tetragonal Ba2NbSnO6 (P4/mmm, no. 123) by revPBE → theoretical band gap 0.0 eV
orthorhombic Na2Si2Se5 (Cmcm, no. 63) by DFT-PBE → theoretical band gap 2.5 eV